DFT results

Ti3Ni in P4/mmm was studied in rMS-RPBEl, where its heat of formation equals -0.2 eV per atom.
Within PET-MAD-S 1.6+D3(BJ) (machine-learned potential), Sn2PtS4Se2 in C2/m is found to have a heat of formation of -0.5 eV per atom.
Within r²SCAN+D3(BJ)-ATM, Mg2CdTe3 in Cmc21 is found to have a heat of formation of -0.9 eV per atom.
NbSe2 in P63/mmc was studied in optB86b-vdW (remark: doubtful: it includes the strain energy of another functional's geometry), where its heat of formation equals -0.9 eV per atom.
V4CoZn in P4/mmm was studied in RPA@r²SCAN, where its heat of formation equals 0.0 eV per atom.
Li2ReBr4Cl2 in P-1 was studied in DFT-PBEsol (remark: not the ground state; doubtful: it includes the strain energy of another functional's geometry), where its heat of formation equals -1.1 eV per atom.
Cs2TaOF5 in I4mm was studied in optB88-vdW (remark: doubtful: it includes the strain energy of another functional's geometry), where its heat of formation equals -3.3 eV per atom.
Within SCAN, Sc6InYN8 in R3m (remark: doubtful: it includes the strain energy of another functional's geometry) is found to have a heat of formation of -1.9 eV per atom.
AgCu3Al2 in Cmmm was studied in r²SCAN+rVV10, where its heat of formation equals -0.1 eV per atom.
Within SevenNet-l3i5 (machine-learned potential), Ba2CoIr3Cu2 in Pm is found to have a heat of formation of 0.0 eV per atom.
Zr3TiN4 in Pmm2 was studied in r²SCAN+D3(BJ)-ATM, where its heat of formation equals -1.9 eV per atom.
Within DFT-r2SCAN, Mg4Ag3In in P4/mmm is found to have a heat of formation of -0.2 eV per atom.
HfPdGe2 in P4/mmm was studied in SevenNet-0 (machine-learned potential), where its heat of formation equals -0.6 eV per atom.
Within DFT-r2SCAN, Li2HgSiS2Se2 in C2 is found to have a heat of formation of -0.9 eV per atom.
BiSbSTeSe in Cm was studied in SevenNet-0+D3(BJ) (machine-learned potential), where its heat of formation equals -0.3 eV per atom.
Within DFT-HSE06, La4CuZn in P4/mmm is found to have a heat of formation of -0.2 eV per atom.